r²SCAN with HSE06 band edges run on BiMgVO5 (space group P21/c), Bi vacancy (remark: further charges may be stable) finished: full width at half maximum of the emission band at 300 K for electron capture at charge -2 = 0.59 eV
r²SCAN with HSE06 band edges run on Ag3BiO3 (space group I41, No. 80), tin replacing bismuth, 8b (0.1, 0.78, 0.63) finished: FWHM at 300 K of the luminescence from hole capture by a centre of charge -1 = 0.39 eV
r²SCAN with HSE06 band edges run on Mg2SnGeN4 (space group Pmn21, No. 31), aluminum replacing tin (remark: further charges may be stable) finished: full width at half maximum of the emission band at 300 K for electron capture at charge 0 = 0.48 eV
r²SCAN with HSE06 band edges run on ZnTi(BO3)2 (space group P21/c, No. 14), missing zinc atom finished: full width at half maximum of the emission band at 300 K for electron capture at charge -1 = 0.80 eV
r²SCAN with HSE06 band edges run on zinc-blende ZnS, copper replacing zinc (remark: further charges may be stable) finished: full width at half maximum of the emission band at 300 K for electron capture at charge 0 = 0.28 eV
r²SCAN with HSE06 band edges run on pyrochlore Sc2Si2O7, nickel replacing scandium finished: full width at half maximum of the emission band at 300 K for electron capture at charge 0 = 0.60 eV
r²SCAN+rVV10 with HSE06 band edges run on cubic InP (space group F-43m, No. 216), ruthenium replacing indium finished: FWHM at 300 K of the luminescence from hole capture by a centre of charge 0 = 0.23 eV
r²SCAN with HSE06 band edges run on β-Li3PO4, chlorine replacing oxygen, 4b (0.21, 0.69, 0.4) finished: FWHM at 300 K of the luminescence from hole capture by a centre of charge 0 = 1.02 eV
HSE run on 1T-SnS2, sulfur-on-tin antisite (remark: further charges may be stable) finished: full width at half maximum of the emission band at 300 K for electron capture at charge +1 = 0.36 eV
r²SCAN with HSE06 band edges run on Al2GeO4F2 (space group Pnma, No. 62), missing oxygen atom, on the 4c site with fractional coordinates (0.03, 0.25, 0.28) (remark: further charges may be stable) finished: full width at half maximum of the emission band at 300 K for electron capture at charge +2 = 0.96 eV
r²SCAN with HSE06 band edges run on ordered In0.5Al0.5P (space group I-42d, No. 122), oxygen replacing phosphorus finished: full width at half maximum of the emission band at 300 K for electron capture at charge 0 = 0.44 eV
r²SCAN with HSE06 band edges run on CuAlTeSe (space group Cc), Fe on Cu's site finished: full width at half maximum of the emission band at 300 K for electron capture at charge +1 = 0.20 eV
r²SCAN with HSE06 band edges run on ScTiSbO6 (space group P-31c, No. 163), chromium replacing scandium finished: full width at half maximum of the emission band at 300 K for electron capture at charge +1 = 0.59 eV
r²SCAN with HSE06 band edges run on SrBiO2Br (space group Cmcm, No. 63), missing oxygen atom (remark: further charges may be stable) finished: full width at half maximum of the emission band at 300 K for electron capture at charge +2 = 0.60 eV
r²SCAN with HSE06 band edges run on CaB4S7 (space group Pmn21, No. 31), missing calcium atom finished: full width at half maximum of the emission band at 300 K for electron capture at charge -1 = 0.35 eV
r²SCAN with HSE06 band edges run on Al3O3N (space group R-3m), C on N's site finished: full width at half maximum of the emission band at 300 K for electron capture at charge 0 = 0.77 eV